Simulation summary

When the band of the Si-O stretch of OH bonded to Si (mixed with the motion of the slab's own bonds; the lower in wavenumber of 2 such; 2 modes per cell) at the reacting site after the step O-H* + SiMe3(OMe) → O-SiMe2(OMe)* + CH4 on α-cristobalite SiO2(101) surface with 4.9 single silanol groups per nm² (1.6 nm² cell) is calculated with rev-vdW-DF2 (remark: not checked against measurements; the product may have lower forms), the IR intensity per cell with the field normal to the surface is 210 km/mol.